Computed values

1. trigonal magnesium cadmium zinc oxide (Mg2CdZnO4) [P3m1], +2.25% shear deformation between [1-100] and [0001]: MACE-MPA-0 (machine-learned potential) (remark: without LO-TO splitting) highest-frequency Γ mode without LO–TO splitting 567 cm⁻¹